Computed values

CeGa2 (P6/mmm), (10-11) surface, ending in Ga over Ce by r²SCAN => workfunction 3.64 eV
Zr<sub>2</sub>Si<sub>2</sub>TeSe (P4mm), (001) facet, Te termination above Zr by r²SCAN => workfunction 4.83 eV
SnHgCu$_{2}$Te$_{3}$S(001) (Cm), half a layer of Cu termination above Te by r2SCAN+rVV10 => workfunction 4.90 eV
antiperovskite Ca<sub>3</sub>GeN, (210) facet, Ca<sub>2</sub>N termination above CaGe by r²SCAN => workfunction 2.67 eV
La-Mg-Zn compound LaMgZn (P-62m), (10-10) facet, La termination above Zn by r²SCAN => workfunction 2.75 eV
CaAuSi (Imm2), (001) surface, ending in Ca over 2 Si by r²SCAN => workfunction 2.67 eV
Ni5O4(AsO4)2 (C2/m), (001) surface, ending in 3 O over As by r²SCAN => workfunction 6.81 eV
titanium tin carbide Ti<sub>3</sub>SnC (Cmcm), (021) facet, Ti termination above C and Ti by r²SCAN => workfunction 3.24 eV